Formula  Space group  Functional  Remark  Result
hexagonal ScTaCO  P-6m2, No. 187  GGA-PBEsol  -  average volume per atom 11.3 Å3/atom
orthorhombic Zn3CSe  Pmmm, No. 47  rSCAN  -  N(E) within ~0.2 eV of EF 0.121 states/eV per atom
trigonal Ag2Cu7Sn3  P3m1, No. 156  r2SCAN meta-GGA  doubtful: it includes the strain energy of another functional's geometry  ΔHf 0.11 eV atom⁻¹
rhombohedral Al2S3  R-3c, No. 167  GGA-PBE  -  incompressibility 96 GPa